Calculated properties

Within DFT-r2SCAN, A15 Nb3Sn (#223) (+1.6% [001] uniaxial strain) is found to have a density of states within about 0.2 eV of the Fermi energy of 1.208 states/eV per atom, an elastic strain energy of -0.694 meV atom⁻¹ and a uniaxial stress (+ tensile, − compressive) of 1.359 GPa.

Within DFT-r2SCAN, WAl2 (#63) is found to have a density of states within about 0.2 eV of the Fermi energy of 0.240 states/eV per atom.

Ti2MoAlN2 (#44) (at 12 gigapascals) was studied in DFT-r2SCAN, where its density of states within about 0.2 eV of the Fermi energy equals 0.607 states/eV per atom.

Within WC, WPt2Cu (#123) (under biaxial strain of +0.75% in the (100) plane) is found to have a density of states within about 0.2 eV of the Fermi energy of 0.473 states/eV per atom and a mean carrier speed at the Fermi energy of 5.427 10⁵ m/s.

Within SCAN+rVV10, HfSeTe (#156) is found to have a density of states within about 0.2 eV of the Fermi energy of 0.132 states/eV per atom.

Within WC, RuB (P-6m2) (+1.2% biaxial strain in the (11-20) plane) is found to have a density of states within about 0.2 eV of the Fermi energy of 0.280 states/eV per atom and a mean carrier speed at the Fermi energy of 6.505 10⁵ m/s.

NbIrCo (#194) (ε = +3.6% along [11-20], all other strain components zero) was studied in MS-PBEl, where its density of states within about 0.2 eV of the Fermi energy equals 0.777 states/eV per atom, its elastic strain energy equals 24.29 meV atom⁻¹ and its uniaxial stress (+ tensile, − compressive) equals 15.40 GPa.

Within DFT-r2SCAN, Ti2PtAgAl2 (#187) is found to have a density of states within about 0.2 eV of the Fermi energy of 0.797 states/eV per atom, a ħω_p (directional average) of 4.292 eV, a bare in-plane plasma frequency ωp,ab of 2.842 eV, an intraband plasma frequency ωp (E ∥ c) of 6.254 eV, a product of resistivity and electron mean free path, averaged over directions of 10.27 10⁻¹⁶ Ω m² and an in-plane ρλ product of 21.98 10⁻¹⁶ Ω m².

Within DFT-r2SCAN, VSi (#62) is found to have a density of states within about 0.2 eV of the Fermi energy of 0.756 states/eV per atom.

SrAuCuGe2 (#119) was studied in DFT-HSE06, where its density of states within about 0.2 eV of the Fermi energy equals 0.274 states/eV per atom.

Within DFT-PBEsol, Sr2Cu (#58) is found to have a density of states within about 0.2 eV of the Fermi energy of 0.665 states/eV per atom, an arithmetic mean of the Voigt and Reuss shear moduli of 9.63 GPa, an aggregate Young's modulus Y (VRH) of 24.91 GPa, a Poisson's ratio (Voigt–Reuss–Hill average) of 0.293, a polycrystalline longitudinal sound velocity of 3.080 km s⁻¹ and a transverse wave speed cT in a polycrystalline solid of 1.667 km s⁻¹.

SrAg2Al3 (#191) was studied in DFT-HSE06, where its density of states within about 0.2 eV of the Fermi energy equals 0.254 states/eV per atom.